{"compound": "Co5IrPt6", "space_group": "Immm", "method": "r2SCAN", "magnetisation [T]": 0.95, "spin polarisation at Fermi level [%]": -41}
{"compound": "Fe₁₁Ga₁₃O₃₂", "space_group": "P1̄", "method": "r2SCAN+U", "effective density of valence states at 300 K [per cm³]": 2.7e+20, "distance to the next valence band of its spin [eV]": 0.03, "distance to the valence top of the other spin [eV]": 0.06}
{"compound": "Ta₄Ru₅Ga", "space_group": "P4/mmm", "method": "r2SCAN", "field gradient Vzz (Ga) [×10²¹ V/m²]": -3.03, "field gradient's asymmetry (Ga)": 0.00, "quadrupole coupling size (Ga) [MHz]": 12.5, "highest NQR line (Ga) [MHz]": 6.26}
{"compound": "AgSn₂Se₄", "space_group": "I4̄", "method": "r2SCAN+rVV10", "absorption of a small sphere in water (400 to 700 nm) [μm²/μm³]": 10, "absorption of a small sphere in water (700 to 1350 nm) [μm²/μm³]": 3.5}